Crystal; Space group; System; Functional; Remark; Calculated band gap of the slab (with its surface states) [eV]
Si; Fd-3m; (111) surface, 28.3 Å slab, relaxed in the 1×1 cell, cut between atomic planes 2.36 Å apart; r²SCAN; on a k-mesh that may miss the band edges; 0.35